We ran PBEsol on r2SCAN geometries on an extra Zn atom in densified amorphous SiO2 (charge +1, Fermi level at mid-gap, mean over cells' lowest sites) (remark: not checked against measurements; the glass is a bond-switching model) and found that its formation energy with μ_Zn = E(bulk Zn) is 2.29 eV and its E_sol (ref. free Zn atom) is 0.71 eV.

We ran RPBE on cluster of 2 Pd atoms on Ru(0001) (lowest form found, unreacted with the surface) (remark: the same calculation in r2SCAN+rVV10 missed its lab check) and found that its island binding energy per atom with respect to well-separated adatoms (> 0 if bound) is 0.07 eV, its dissociation energy for loss of one atom as an isolated adatom is 0.14 eV and its per-atom atomization energy of the supported cluster, to free atoms and the bare surface is 3.14 eV.

When AlH(CH3) on the γ-TiAl(110) surface terminated by Al is calculated with rev-vdW-DF2, the shortest bond from adsorbate Al to surface Al is 2.61 angstrom, the shortest adsorbate-to-substrate Al–Ti bond distance is 2.66 angstrom, the shortest adsorbate-to-substrate H–Al bond distance is 1.72 angstrom, the aluminum–carbon bond length in the adsorbate is 1.97 angstrom, the carbon–hydrogen bond length in the adsorbate is 1.10 angstrom and the aluminum–hydrogen bond length in the adsorbate is 1.83 angstrom.

We ran r2SCAN+rVV10 on the 4-cation-layer brookite TiO2(010) slab in vacuum (indexed on a 9.2 × 5.4 × 5.1 Å cell, bare) (remark: not checked against measurements; these methods wrongly put other TiO2 phases below rutile) and found that its energy difference ΔE relative to the bulk tetragonal rutile (P42/mnm) phase is 449.6 meV per cation and its parent-crystal energy referenced to the bulk P42/mnm rutile phase is -15.8 meV per cation.

We ran LAK on r2SCAN geometries on an O atom (bonded to 1 In and 4 Zn; 3.68 Å from the defect) at interstitial H (charge +1; as a hydroxyl; nearest metals Zn at 2.2 Å, Zn at 2.3 Å, In at 2.7 Å, In at 2.8 Å and Zn at 2.9 Å) in amorphous In-Zn-O with In:Zn = 1:3 (remark: such values missed their lab check; a learned potential made the glass) and found that its NQCC C_Q for ¹⁷O is -1.87 MHz.

When lutetium- and tantalum-doped TiO2 anatase (1 Lu and 1 Ta in place of titanium in 8 formula units) (lowest arrangement found, stress-free, space group P2) is calculated with r2SCAN+rVV10 (remark: not checked against measurements; its symmetry isn't settled), the max. O displacement from ideal site is 0.19 angstrom.

We ran optB88-vdW//rev-vdW-DF2 on decomposition of adsorbed CH3C(C)NC to adsorbed CH3CC and adsorbed CN on Al/Co-terminated CoAl(110) (remark: the same calculation in rev-vdW-DF2 missed its lab check; the program warned about an electronic state) and found that its E_a from the adsorbed reactant is 0.75 eV.

When AlH(CH3)2 + Si2H6 → AlH(SiH3)(CH3) + SiH3CH3 (silylation, gas phase) is calculated with transition-state theory with Eckart tunneling on CCSD(T)//ωB97X-D3(BJ) (remark: not checked against measurements), the log10 k_HPL at 100 °C (k in cm³/molecule/s) is -35.1, the log10 k_HPL at 200 °C (k in cm³/molecule/s) is -30.9, the log10 k_HPL at 300 °C (k in cm³/molecule/s) is -28.1 and the log10 k_HPL at 400 °C (k in cm³/molecule/s) is -26.1.

When the gas-phase dissociative ionization e⁻ + TiCpCl → TiCp + Cl⁺ + 2 e⁻ is calculated with r2SCAN-D4//ωB97X-D3(BJ) (remark: not checked against measurements; a ground state's spin is unsure), the reaction threshold energy from thermochemistry at 0 K is 18.55 eV.

When a proton bonded to O at the 180° domain wall on (010) in polar orthorhombic (Pca2₁) HfO2 (with the tetragonal pattern kept and the polar layers in register, charge +1, defect at (0.25, 0.25, 0.25) of the non-polar parent's cell, 4-fold O site, one defect per 53 Å² of wall, wall moving with oxygen staying in its cation tetrahedron) is calculated with HSE06 on r2SCAN+rVV10 geometries (remark: not checked against measurements), the barrier to domain-wall motion in the defect-free reference, same wall area is 0.254 eV.

When a Zn atom (bonded to 4 O at 1.95 to 2.08 Å) (the higher in coupling of 2 such) in amorphous Ga-Zn oxide (Ga:Zn = 1:1) (defect-free, quenched sample 2) is calculated with HSE06 on r2SCAN geometries (remark: such values missed their lab check; a learned potential made the glass), the ⁶⁷Zn NMR quadrupolar coupling parameter C_Q is 31.1 MHz.

We ran harmonic transition-state theory on RPBE//rev-vdW-DF2 on SiF4* → SiF3* + F* on Mo(111) (remark: DFT didn't follow the whole path) and found that its log10 of the reverse rate constant in s⁻¹ at 300 °C, per site at unit coverages is -0.2 and its log10 of the probability of reaction per surface impingement from the gas at 300 °C is -5.5.

When tBuNH2 adsorbed on a free monolayer of MoS2 (coverage 0.72 per nm², intact) is calculated with r2SCAN+rVV10, the substrate deformation energy E_def,sub is 0.00 eV, the molecular deformation energy on adsorption is 0.00 eV, the interaction energy (E_int) of the distorted fragments, adsorbate and surface is -0.38 eV and the adsorption energy contribution from nonlocal vdW correlation is -0.27 eV.

When the reaction [CHO2]* + Mo(CO)6 → [CHO2]Mo(CO)5* + CO at a full inhibitor layer of HCOOH (bound by HCOOH + NH2* → CHO2* + NH3; 4.3 per nm²), less one molecule per cell, on amorphous Si3N4, surface groups: 4.3 NH2/nm² + 4.3 NH/nm² (1.16 nm² cell, gas at 10 Pa) is calculated with transition-state theory on optB88-vdW//r2SCAN+rVV10 (remark: not checked against measurements; its edge-sharing tetrahedra may be unusually reactive; one patch of a glass that a learned potential made; the slab has a lower form; with estimated vibrations), the activation energy for reaction out of the adsorbed state from the Arrhenius equation at 250 °C is 1.22 eV, the log10 of the first-order rate constant for reaction of the adsorbed species, in s⁻¹, at 250 °C is 1.5, the log10 of the back-reaction rate constant in s⁻¹ at 250 °C is 7.1, the Arrhenius desorption energy E_des of the gaseous product, T = 250 °C is 0.21 eV, the log10 of the first-order rate constant for desorption of the gaseous product in s⁻¹ at 250 °C is 12.4 and the log10 of the probability of reaction per gas-surface collision at 250 °C is -8.6.

When the gas-phase dissociative ionization e⁻ + GeMe2Br → GeMe2⁺ + Br + 2 e⁻ is calculated with CCSD(T)//ωB97X-D3(BJ) (remark: not checked against measurements), the reaction threshold energy from thermochemistry at 0 K is 10.46 eV.

We ran ωB97M-V/C-PCM//B3LYP-D4 on the aqueous cleavage of the Ge-Si bond of GeF3-SiH3 (a cluster model of SiGe) by OH⁻ (3 further explicit waters, etchant at 1 mol/L, associative path) (remark: this method missed its lab check; ωB97M-V's barriers for Ge and SiGe are far above those from measured etch rates) and found that its ΔG‡ at 25 °C (maximum rise in G from the reactants or any prior minimum) is 148.5 kJ/mol and its per-bond log10 TST rate (rate in s⁻¹) for 1 M etchant at T = 25 °C is -13.2.